DFT results

aqueous-phase H2O2 oxidation of the Si(SiH3)F2-SiH3 cluster model of Si at its Si-Si bond, 1 further explicit water, etchant at 1 mol/L, multistep oxidation / ωB97M-V/SMD//B3LYP-D4 (remark: this method missed its lab check; a structure keeps a stray imaginary mode) / electronic energy of the third transition state relative to the separated reactants (Si-O forms, Si-Si breaks, O-O breaks and H transfer) 22.8 kJ/mol
HO2⁻ cleavage of the Si–N bond in Si(NHSiH3)2(NH2)–NH2 (Si3N4 cluster model) in aqueous solution, without O–O bond scission, microsolvated by 3 extra waters, 1 mol/L etchant, associative route / ωB97M-V/SMD//B3LYP-D4 (remark: this method missed its lab check) / electronic energy of the third transition state relative to the separated reactants (Si-N breaks) -46.2 kJ/mol / electronic energy of the product complex relative to the separated reactants -112.3 kJ/mol